First-principles data

ordered GaTe0.5Se0.5 in P63mc, no. 186, two-dimensional (2D) nanosheet, number of layers: 3 | r2SCAN+D3(BJ) (remark: doubtful) | electron affinity (EA) 4.67 eV
Fe6CoPd5(001) surface in Immm, no. 71, slab thickness = 16.8 Å | PET-OMat-S (machine-learned potential) | surface energy γ 1.74 J m-2